Calculated properties

r²SCAN+rVV10 run on Hf2Si3Te [Cmcm] finished: shear modulus = 55 GPa, Young's modulus = 132 GPa
r²SCAN run on Ti3Co2BeO [#227] (remark: the magnetic order is undecided) finished: net moment = 0.0 μB per atom